First-principles data

Al2NiGeO6 [#146]
functional: r²SCAN+U
density ρ: 5.19 g/cm^3
energy relative to competing phases: 41 meV atom⁻¹

NbBr4 [#12]
functional: r2SCAN
density ρ: 4.43 g/cm^3
energy relative to competing phases: -11 meV atom⁻¹
cohesion energy: 3.42 eV atom⁻¹
observed: NbBr4 (orthorhombic): density 4.86 g/cm³ (X-ray density)

beta-V2H [#12]
functional: r2SCAN
density ρ: 6.00 g/cm^3
energy relative to competing phases: 9 meV atom⁻¹
cohesion energy: 4.07 eV atom⁻¹
total DOS at the Fermi energy: 0.71 per eV per atom

Ti4CrRbO10 [#8]
functional: r2SCAN
density ρ: 3.96 g/cm^3
energy relative to competing phases: 54 meV atom⁻¹
cohesion energy: 6.25 eV atom⁻¹